Calculated properties

According to GLLB-SC, cubic gallium phosphide (+1% biaxial strain in the (110) plane) (remark: doubtful) has a mean electron mass of 0.32 m_e. Experimentally, unstrained GaP (F-43m) has an electron mass of 0.35 m_e (298 K). At the DFT-HSE06 level, a free-standing 2D crystal of arsenic telluride (-1.5% uniaxial strain along a shortest lattice vector) shows a calculated band gap of 1.09 eV. According to DFT-r2SCAN, rutile-type zirconia (No. 136) has a calculated band gap of 4.18 eV. Experimentally, ZrO2 (phase not stated) has a band gap of 5.8 eV (indirect). According to DFT-PBE, CdZnIn4O8 (F-43m) (+1.5% uniaxial strain along [001]) has a mean electron mass of 0.16 m_e.